Calculated properties

We ran r2SCAN on YScNb3C4 (Cm) and found that its density of states within about 0.2 eV of the Fermi level is 0.317 states/eV per atom.

We ran r²SCAN-L on Hf2Ta2S5Se3 (P3m1) and found that its density of states within about 0.4 eV of the Fermi level is 0.344 states/eV per atom.